DFT results

* ZrTiMo2C4 in C2/m: BEEF-vdW calculated Eg 0.00 eV
* RuPS in P2₁/c: HSE06 calculated Eg 1.31 eV
* Ca₄FePtO₈ in Cmmm: PBEsol calculated Eg 0.00 eV
* CrFeSi in F4̄3m, (110) facet, 5.6 Å slab: LDA calculated Eg 0.00 eV